DFT results

r²SCAN gives the (010) surface of Ta3Mo (P21/m) (4.6 Å film) a calculated energy gap of 0.00 eV.
r2SCAN+D3(BJ) predicts that the (11-20) surface of KScO2 (P63/mmc) (4.8 Å film) has a calculated energy gap of 2.66 eV.
HSE06 gives Nb2WMo (Fm-3m) a calculated energy gap of 0.00 eV.
PBEsol+DMFT predicts that Ir2CoGe4 (C2/m, #12) has a calculated energy gap of 0.00 eV.
r²SCAN gives the (11-20) face of Ta4GaAlC2 (P-6m2, #187) (4.6 Å thick) a calculated energy gap of 0.00 eV.
HSE12 predicts that the (010) face of Ta2NbW3 (Cmmm, #65) (6.8 Å thick) has a calculated energy gap of 0.00 eV.
HSE06 gives the (110) face of TiTaNbIr (F-43m, #216) (6.7 Å thick) a calculated energy gap of 0.00 eV.
LDA gives the (11-20) face of BaPdO3 (P6_3mc, #186) (11.3 Å thick) a calculated energy gap of 1.11 eV.
HSE06 predicts that a film, in (10-10) orientation, of Li3LaAs2 (about 11 Å thick, with sodium in place of the outermost lithium) has a calculated energy gap of 0.56 eV.
HISS+SOC gives the (010) face of Rh2B (Pnma, #62) (3.8 Å thick) a calculated energy gap of 0.00 eV.
HISS predicts that the (001) face of ScBiO4 (P2/c, #13) (5.3 Å thick) has a calculated energy gap of 3.14 eV.
HISS+SOC gives a 2D sheet of Sr2ZnO2I2 (I4/mmm, #139) (1-layer) a calculated energy gap of 3.90 eV.
r²SCAN predicts that Cd2SnSiAs4 (I-4, #82) has a calculated energy gap of 0.51 eV.
PBEsol gives EuGa4 (I4/mmm) a calculated energy gap of 0.00 eV.
HSE06 gives In3VO4 (Imm2) a calculated energy gap of 1.84 eV.
GAM gives Hf2Ni4ZnAl (P-3m1, #164) a calculated energy gap of 0.00 eV.